When TcPdO4 in P21/c (on the lattice of MnPdO4) is calculated with r2SCAN (remark: doubtful: a missing or small moment may come from starting with too little spin, or none), the average DOS within approximately ±0.4 eV of the Fermi level is 0.410 states/eV per atom.

We ran HSE06 on Cu2HgPbS3Se in #1 (ordered, space group P1, 67% unlike pairs) and found that its average DOS within approximately ±0.4 eV of the Fermi level is 0.164 states/eV per atom.

We ran r²SCAN+rVV10 on Ni4V2Ge5 in #72 (+2% strain along [100], no Poisson relaxation) and found that its average DOS within approximately ±0.4 eV of the Fermi level is 0.649 states/eV per atom.

We ran r2SCAN on ZrPd2Si3 in #139 (using the ZrNi2Si3 cell parameters) and found that its average DOS within approximately ±0.4 eV of the Fermi level is 0.282 states/eV per atom.

When SrPdIn3Ga in Cm (-1.5% uniaxial strain along [010], other dimensions held) is calculated with r2SCAN, the average DOS within approximately ±0.4 eV of the Fermi level is 0.362 states/eV per atom.

When Sn3GeSi8 in Cm (-1.5% uniaxial strain along [001]) is calculated with r2SCAN, the average DOS within approximately ±0.4 eV of the Fermi level is 0.083 states/eV per atom, the total energy per atom referenced to zero strain is 1.979 meV/atom and the uniaxial tensile stress (negative in compression) is -1.630 GPa.

When Fe3CoNi8 in #65 (+1.5% (001) biaxial strain, out-of-plane dimension fixed) is calculated with mBEEF, the average DOS within approximately ±0.4 eV of the Fermi level is 0.536 states/eV per atom, the spin polarization ratio near the Fermi energy is -47.26 % and the largest atomic spin magnetic moment is 3.138 μ_B.

We ran SCAN on Pt6GeSi2 in Cmmm and found that its average DOS within approximately ±0.4 eV of the Fermi level is 0.260 states/eV per atom.

When BaRuPtO6 in #163 is calculated with PBEsol, the average DOS within approximately ±0.4 eV of the Fermi level is 0.442 states/eV per atom, the spin polarization ratio near the Fermi energy is 38.22 %, the largest atomic spin magnetic moment is 1.237 μ_B and the energy relative to the P312 ordering is 0.039 meV/atom.

When MnCo2Ni8 in #12 is calculated with r2SCAN, the average DOS within approximately ±0.4 eV of the Fermi level is 0.882 states/eV per atom, the spin polarization ratio near the Fermi energy is -66.86 % and the largest atomic spin magnetic moment is 3.533 μ_B.

We ran r2SCAN on Ag5Al7 in #38 and found that its average DOS within approximately ±0.4 eV of the Fermi level is 0.278 states/eV per atom.

When Ti8Mn3Ag in #123 is calculated with LDA, the average DOS within approximately ±0.4 eV of the Fermi level is 1.185 states/eV per atom.

When Ca3TiAl2O9 in #164 is calculated with r2SCAN, the average DOS within approximately ±0.4 eV of the Fermi level is 0.449 states/eV per atom.

We ran rSCAN on Zr2W3TiC6 in #99 (using the Ta2W3TiC6 cell parameters) and found that its average DOS within approximately ±0.4 eV of the Fermi level is 0.339 states/eV per atom.

We ran MGGAC on Hf4NbFe5 in #123 (ferromagnetic) and found that its average DOS within approximately ±0.4 eV of the Fermi level is 0.405 states/eV per atom, its spin polarization ratio near the Fermi energy is 47.31 % and its largest atomic spin magnetic moment is 1.089 μ_B.

When Sc2FeZn4Ge2 in #139 (ferromagnetic (001) sheets with alternating magnetization) is calculated with r2SCAN, the average DOS within approximately ±0.4 eV of the Fermi level is 0.342 states/eV per atom, the largest atomic spin magnetic moment is 2.556 μ_B and the total energy with respect to the ferromagnetically initialised solution is -4.56 meV per Fe atom.